Simulation summary

Ti₅NbNi₆Ag₃ (Cmmm, #65), middle pair / rev-vdW-DF2 / D(E) averaged from about 0.4 eV below to about 0.4 eV above E_F 0.856 states/eV per atom
Pd2AgZn (Fm-3m), Co substituting for Pd, 1 in 16 / HISS / D(E) averaged from about 0.4 eV below to about 0.4 eV above E_F 0.236 states/eV per atom / electron spin polarization in an energy window around E_F -8.66 % / highest spin magnetic moment among all atomic sites 2.758 Bohr magnetons
B₂PSb (11-20) (R3m, #160), 3.5 Å film / sX-LDA / CBM depth below vacuum 4.21 eV
Ta₂NbCoWMo₄ (Cm, #8) / DFT-PBEsol / V/N 15.6 A^3/atom
Ca₂Zn₃In (Cm, #8), Hg atom occupying an In lattice site, 1 in 4 / PET-MAD-S 1.6 (machine-learned potential) / substitution energy E_sub 0.03 eV
alpha-yttrium fluorosulfide (100), 20.5 Å film / DFT-HSE06 / calculated minimum direct band gap 2.457 eV
Mg₃MnO₄ (Cmmm, #65), neutral vacancy on the Mn sublattice, 32-atom cell, from the pure elements / DFT-r2SCAN / formation enthalpy 2.03 eV
Ta₄NbIr₅ (110) (P4/mmm, #123), 8.1 Å film / r2SCAN+SOC / workfunction 4.66 eV
LaSeCl (100) (Pnma, #62), 18.8 Å film / r2SCAN+SOC / CBM depth below vacuum 4.43 eV
Rh₄Co (110) (I4/m, #87), 8.3 Å film / r2SCAN+rVV10 / calculated band gap E_g 0.00 eV
InAl2As3 (Cc) / r2SCAN0 / calculated largest spacing between adjacent energy levels near the Fermi level 3.019 eV / calculated HOMO-LUMO energy gap ΔE_HL 3.019 eV
CaPtH₄, (001) surface slab, about 10 Å thick (on the ordered crystal's own axes), with Br for the outermost H / TM / D(E) averaged from about 0.2 eV below to about 0.2 eV above E_F 0.214 states/eV per atom
half-Heusler LuPtSb (110) (F-43m, #216), 6.8 Å film / HISS / ionisation energy 4.17 eV
Pb₂Sn₂S₃Se (10-10) (R-3m, #166), 3.6 Å film / DFT-HSE06 / CBM depth below vacuum 3.86 eV
Ta₂WS₅Se (Cm, #8), 2D form, 2 layers / HSE06+D3(BJ) / calculated band gap E_g 0.00 eV
MnFe3Sn2F12 (C2) / DFT-PBEsol / highest spin magnetic moment among all atomic sites 4.307 Bohr magnetons
GeCr₂VSe₆ (R3, #146), Ti atom occupying a Cr lattice site (site 2 of 2), 1 in 8 / DFT-r2SCAN / unit-cell edge length a 6.482 angstrom / lattice constant c 17.22 angstrom / ⟨d⟩ from the doped site to its 6 NNs 2.559 angstrom / atomic volume change ΔΩ/Ω_0 0.515 %
blue gold (AuIn₂), Be atom occupying an In lattice site, 1 in 16 / DFT-PBEsol / unit-cell edge length a 6.476 angstrom / ⟨d⟩ from the doped site to its 4 NNs 2.608 angstrom / atomic volume change ΔΩ/Ω_0 -2.800 %
Zr₂Ti₄TaMoGe₄ (I4mm, #107) / DFT-PBEsol / V/N 16.5 A^3/atom
SrRu₂GeP (I4mm, #107), Pd atom occupying a Ru lattice site, 1 in 10 / rev-vdW-DF2 (remark: doubtful: it includes the strain energy of another functional's geometry) / substitution energy E_sub -0.34 eV
CoNiCu₆ (R3m, #160) / DFT-PBEsol / heat of formation 0.03 eV atom⁻¹
VNbMo₂O₁₀ (P4mm, #99), neutral interstitial H atom, 28-atom cell / DFT-r2SCAN / D(E) averaged from about 0.4 eV below to about 0.4 eV above E_F 0.158 states/eV per atom / electron spin polarization in an energy window around E_F -11.27 % / M_tot per cell 1.196 Bohr magnetons / highest spin magnetic moment among all atomic sites 0.684 Bohr magnetons
MgNi₄O₈ (R-3m, #166) / DFT-r2SCAN (remark: not the ground state) / unit-cell edge length a 5.651 angstrom / lattice constant c 14.56 angstrom
full-Heusler VRu₂Ga / DFT-PBEsol / D(E) averaged from about 0.4 eV below to about 0.4 eV above E_F 0.317 states/eV per atom